First-principles data

Within HSE06 hybrid DFT, a neutral Ca vacancy in Ca2Pd3AuSi4 [P-4m2] (40-atom cell, from the pure elements) (remark: doubtful: it includes the strain energy of another functional's geometry) is found to have a formation energy of 3.7 eV.

Within r2SCAN meta-GGA, silver on the gold site in Y3AuZn2 [P-3m1, No. 164] (substituted fraction x = 1/6) is found to have a N(E) within ~0.4 eV of E_F of 0.675 states/eV per atom.